Simulation summary

At the r2SCAN level, the (111) face of Al$_6$MoZr (space group P4/mmm, No. 123) shows a surface energy of 1.6 J/m².

At the r2SCAN level, the (110) face of Bi$_3$SbO$_7$ (space group Cmcm, No. 63) shows a surface energy of 0.7 J/m².